DFT results

| crystal | case | method | remark | √(C$_{33}$^D/ρ) [km s⁻¹] |
|---|---|---|---|---|
| wurtzite GaN with Ca on 18.8% of the cation sites and compensating vacancies on 6.25% of the N sites | stress-free, one quasi-random Ga39Ca9N45 cell | DFT-r2SCAN | not checked against measurements | 6.91 |
| wurtzite ZnO with Na on 16.7% of the cation sites and Y on 16.7% of the cation sites | stress-free, one quasi-random Zn32Na8Y8O48 cell | DFT (LDA) | not checked against measurements | 5.56 |
| wurtzite ZnO with Cd on 8.33% of the cation sites | (0001) film at +3% biaxial strain, one quasi-random Zn44Cd4O48 cell | r²SCAN+rVV10 | not checked against measurements | 5.68 |